First-principles data

HfSiO4 (I41/amd), vacancy of O, charge -3, spin 1/2, about Cs symmetry, nucleus: O with 1 Si at 1.78 Å and 2 Hf at 2.05 to 2.17 Å, 3.79 Å from the atom with the most spin, mean of 2 alike by DD-PBE0 on HSE06 geometries (remark: the state is in doubt) → ¹⁷O isotropic hyperfine coupling constant -21.8 MHz, axial component of the ¹⁷O hyperfine tensor, (A∥ − A_iso)/2 -1.62 MHz, ¹⁷O quadrupole coupling constant 2.52 MHz, Voronoi spin population of the atom 0.016 electrons